Simulation summary

Crystal & Case & Functional & Remark & Result \\
\hline
fluorine segregated at the Cu(001)∥TiN(001) coincidence interface & interfacial solute density of one atom per 0.83 nm², 13:9 surface cells in coincidence at 33.7°, TiN side strained by 1.5% and 1.5% & PBEsol & the same calculation in r2SCAN missed its lab check; an idealized interface, with no sites tried inside the TiN & ΔW_sep per solute atom (Rice-Wang), solute on the TiN fracture surface, negative for embrittlement -1.75 eV \\
Sc-site Ti at the commensurate Al₃Sc(111)/TaN(0001) heterointerface, with TaN in the WC structure type and N-terminated & interfacial solute density of one atom per 0.87 nm², 1:4 surface cells in coincidence at 0°, TaN side strained by -1.6% and -1.6% & RPBE & the same calculation in r2SCAN missed its lab check; an idealized interface, with no sites tried inside the TaN; the conductor would break within itself first; the fracture surfaces are metastable & ΔW_sep per solute atom (Rice-Wang), solute on the Al₃Sc fracture surface, negative for embrittlement -0.22 eV \\
interstitial N at the coincidence interface of Si-terminated NiSi2(111) with O-terminated α-quartz SiO2(0001) & interfacial solute density of one atom per 0.88 nm², 7:4 surface cells in coincidence at 19.1°, SiO₂ side strained by 2.4% and 2.4% & PBEsol & the same calculation in r2SCAN missed its lab check; an idealized interface, with no sites tried inside the SiO2; the partner has distorted; may depend strongly on the coverage; the conductor would break within itself first; the bare oxygen-rich face may have a lower form & ΔW_sep per solute atom (Rice-Wang), solute on the NiSi₂ fracture surface, negative for embrittlement 0.36 eV \\
Hf at the coincidence interface of Ru(0001) with O-terminated α-quartz SiO2(0001) & one solute atom per 0.82 nm², matched at 13:4 surface cells, rotated by 13.9°, SiO2 strained by -0.9% and -0.9% & r2SCAN & this method missed its lab check; an idealized interface, with no sites tried inside the SiO2; the fracture surfaces are metastable; the bare oxygen-rich face may have a lower form & Rice-Wang strengthening energy per solute atom (positive = strengthening, negative = embrittling), solute remaining on the Ru surface 2.81 eV; change in work of separation per unit area (solute on the Ru fracture surface) 0.55 J/m2 \\
C at the coincidence interface of Cu(111) with β-Si3N4(0001) & one solute atom per 0.50 nm², matched at 9:1 surface cells, rotated by 0°, Si3N4 strained by -0.3% and -0.3% & PBEsol & the same calculation in r2SCAN missed its lab check; an idealized interface, with no sites tried inside the Si3N4; the fracture surfaces are metastable; the conductor would break within itself first; holds only for this coverage, as the guest rebuilds the face; includes a transfer of charge that parted faces wouldn't have & ΔW_sep per solute atom (Rice-Wang), solute on the Si₃N₄ fracture surface, negative for embrittlement -1.09 eV \\
Ag-doped Σ3 (112)[11̄0] symmetric tilt grain boundary of fcc Rh & one segregated atom for every 0.71 nm² of boundary & PBEsol & only its sign in r2SCAN was checked against measurements & free-surface minus interface segregation energy per solute atom (Rice-Wang, negative = embrittling), with the most stable site on either fracture surface -1.12 eV \\
interfacial Mn in the Rh(111)/two-layer graphene coincidence supercell & one solute per 0.81 nm² of interface, 13:16 surface-cell match, rotation angle 13.9°, graphene under -1.6% and -1.6% in-plane strain & rev-vdW-DF2 & the same calculation in r2SCAN missed its lab check; an idealized interface, with no sites tried inside the graphene & Rice-Wang strengthening energy per solute atom (positive = strengthening, negative = embrittling), solute remaining on the Rh surface 0.17 eV \\
Ru substituting for Cu at the coincidence interface of Al-terminated θ-CuAl2(001) with N-terminated WC-type TaN(0001) & one solute atom per 1.08 nm², matched at 3:15 surface cells, rotated by 15°, TaN strained by 0.1% and -3.7% & r2SCAN & this method missed its lab check; an idealized interface, with no sites tried inside the TaN; the fracture surfaces are metastable; the conductor would break within itself first & ΔW_sep per solute atom (Rice-Wang), solute on the CuAl₂ fracture surface, negative for embrittlement -0.33 eV; change in ideal work of separation per unit area on solute segregation, solute remaining on the CuAl₂ surface -0.05 J/m2 \\
Y at the (10-12)[1-210] symmetric tilt grain boundary in hcp Ru & one solute atom per 0.69 nm² & r2SCAN & only its sign was checked against measurements & free-surface minus interface segregation energy per solute atom (Rice-Wang, negative = embrittling), with the most stable site on either fracture surface -2.48 eV; solute-induced change in work of separation, with the solute at its most stable site on either fracture surface -0.58 J/m2 \\
W on the Mo site at the (114)[11̄0] symmetric tilt grain boundary in C11b MoSi₂ & one segregated atom for every 0.81 nm² of boundary & r2SCAN & not checked against measurements; the host has moments that may be an artifact; the fracture surfaces are metastable & free-surface minus interface segregation energy per solute atom (Rice-Wang, negative = embrittling), with the most stable site on either fracture surface 0.03 eV; solute-induced change in work of separation, with the solute at its most stable site on either fracture surface 0.01 J/m2; fracture-surface segregation energy, lowest over the sites of both surfaces, relative to substitutional solute in bulk MoSi₂ (negative = attractive) 0.05 eV \\
Mg impurity at a coherent Rh(111)–Ru(0001) interface & one impurity atom per 0.75 nm², near-coincidence match of 1:1 surface cells, in-plane rotation 0°, misfit accommodated by straining the ruthenium -0.6% and -0.6% & RPBE & the same calculation in r2SCAN missed its lab check; an idealized interface, with no sites tried inside the Ru; the conductor would break within itself first & Rice-Wang strengthening energy per solute atom (positive = strengthening, negative = embrittling), solute remaining on the Rh surface -0.54 eV \\
Mo at the coincidence interface of Rh(111) with bcc Ta(110) & one impurity atom per 0.75 nm², near-coincidence match of 6:5 surface cells, in-plane rotation 19.5°, misfit accommodated by straining the tantalum -0.4% and -2.4% & r2SCAN & this method missed its lab check; an idealized interface, with no sites tried inside the Ta; the host has moments that may be an artifact; the conductor would break within itself first & Rice-Wang strengthening energy per solute atom (positive = strengthening, negative = embrittling), solute remaining on the Ta surface 2.13 eV; change in work of separation per unit area (solute on the Ta fracture surface) 0.45 J/m2 \\
gold segregated at the Mo(001)∥TiN(001) coincidence interface & interfacial solute density of one atom per 0.79 nm², 8:9 surface cells in coincidence at 45°, TiN side strained by -0.7% and -0.7% & r2SCAN & this method missed its lab check; an idealized interface, with no sites tried inside the TiN & ΔW_sep per solute atom (Rice-Wang), solute on the TiN fracture surface, negative for embrittlement 2.25 eV; change in ideal work of separation per unit area on solute segregation, solute remaining on the TiN surface 0.45 J/m2 \\
Ge occupying Cu sites at the (211) twin boundary of θ-CuAl₂ & one segregated atom for every 0.74 nm² of boundary & PBEsol & not checked against measurements & free-surface minus interface segregation energy per solute atom (Rice-Wang, negative = embrittling), with the most stable site on either fracture surface -1.17 eV \\
Ti substituting for Ni at the coincidence interface of NiAl(110) with two sheets of graphene & one solute atom per 1.04 nm², matched at 9:20 surface cells, rotated by 30°, graphene strained by 0.8% and -1.2% & RPBE+D4 & the same calculation in r2SCAN missed its lab check; an idealized interface, with no sites tried inside the graphene; its dispersion energy is unsure; its electronic state is unsure & ΔW_sep per solute atom (Rice-Wang), solute on the NiAl fracture surface, negative for embrittlement 0.39 eV \\
Ge at the Mo(110)/β-Si₃N₄(0001) coincidence interface & interfacial solute density of one atom per 1.05 nm², 15:2 surface cells in coincidence at 19.5°, Si₃N₄ side strained by 3.6% and 1.5% & PBEsol & the same calculation in r2SCAN missed its lab check; an idealized interface, with no sites tried inside the Si3N4; the fracture surfaces are metastable & Rice-Wang strengthening energy per solute atom (positive = strengthening, negative = embrittling), solute remaining on the Mo surface -0.96 eV \\
Cu replacing Al at the coincidence interface between RuAl(110) and Ti(0001) & one impurity atom per 1.26 nm², near-coincidence match of 10:18 surface cells, in-plane rotation 5.3°, misfit accommodated by straining the titanium -2.2% and -4.2% & RPBE & the same calculation in r2SCAN missed its lab check; an idealized interface, with no sites tried inside the Ti; a lower structure may exist; a lower, rearranged form isn't counted; the conductor would break within itself first & Rice-Wang strengthening energy per solute atom (positive = strengthening, negative = embrittling), solute remaining on the Ti surface 1.39 eV \\
Sb-for-Si substitutional defect at the coincidence heterointerface between C54 TiSi₂(001) and N-terminated TiN(111) & one solute atom per 1.38 nm², matched at 7:19 surface cells, rotated by 4.2°, TiN strained by -3.1% and -3.6%, with a the shortest axis and c the longest & RPBE & the same calculation in r2SCAN missed its lab check; an idealized interface, with no sites tried inside the TiN; the host has moments that may be an artifact; the conductor would break within itself first; the fracture surfaces are metastable & ΔW_sep per solute atom (Rice-Wang), solute on the TiSi₂ fracture surface, negative for embrittlement -1.21 eV \\
Bi segregated to the coincidence interface between Mo(110) and body-centered cubic Ta(110) & one impurity atom per 0.63 nm², near-coincidence match of 9:8 surface cells, in-plane rotation 19.5°, misfit accommodated by straining the tantalum 1.1% and 1.1% & PBEsol & the same calculation in r2SCAN missed its lab check; an idealized interface, with no sites tried inside the Ta; an atom of the conductor has entered the other material & Rice-Wang strengthening energy per solute atom (positive = strengthening, negative = embrittling), solute remaining on the Ta surface -4.76 eV \\
substitutional Sb on the Si site at the Si-terminated CoSi₂(111)/Ta-terminated WC-type TaN(0001) coincidence interface & interfacial solute density of one atom per 0.86 nm², 7:12 surface cells in coincidence at 10.9°, TaN side strained by -2.2% and -2.2% & PBEsol & the same calculation in r2SCAN missed its lab check; an idealized interface, with no sites tried inside the TaN; the conductor would break within itself first & ΔW_sep per solute atom (Rice-Wang), solute on the CoSi₂ fracture surface, negative for embrittlement -1.95 eV \\
Nb at the Ru(0001)/β-Si₃N₄(0001) coincidence interface & interfacial solute density of one atom per 1.58 nm², 25:3 surface cells in coincidence at 30°, Si₃N₄ side strained by 2.6% and 2.6% & PBEsol & the same calculation in r2SCAN missed its lab check; an idealized interface, with no sites tried inside the Si3N4; the fracture surfaces are metastable & Rice-Wang strengthening energy per solute atom (positive = strengthening, negative = embrittling), solute remaining on the Ru surface 0.54 eV \\
copper atom occupying an interstitial hole at the (112̄1) twin grain boundary in WC-type TaN & one segregated atom for every 0.66 nm² of boundary & PBEsol & not checked against measurements & free-surface minus interface segregation energy per solute atom (Rice-Wang, negative = embrittling), with the most stable site on either fracture surface -3.76 eV \\
hydrogen segregated at the W(001)∥TiN(001) coincidence interface & interfacial solute density of one atom per 0.80 nm², 8:9 surface cells in coincidence at 45°, TiN side strained by -0.2% and -0.2% & r2SCAN & this method missed its lab check; an idealized interface, with no sites tried inside the TiN & ΔW_sep per solute atom (Rice-Wang), solute on the TiN fracture surface, negative for embrittlement 0.49 eV; change in ideal work of separation per unit area on solute segregation, solute remaining on the TiN surface 0.10 J/m2 \\
Rh at a Σ3(110) twist GB in bcc Mo & one segregated atom for every 0.84 nm² of boundary & RPBE & only its sign in r2SCAN was checked against measurements & free-surface minus interface segregation energy per solute atom (Rice-Wang, negative = embrittling), with the most stable site on either fracture surface -0.46 eV \\